{"formula": "GaAlS₃", "sg": "Cc", "case": "absolute temperature 300 K", "xc": "DFT-r2SCAN", "lattice thermal conductivity within one 100 nm grain (a) [W/(m K)]": 4.2, "lattice thermal conductivity within one 100 nm grain (b) [W/(m K)]": 3.3, "lattice thermal conductivity within one 100 nm grain (c) [W/(m K)]": 5.5}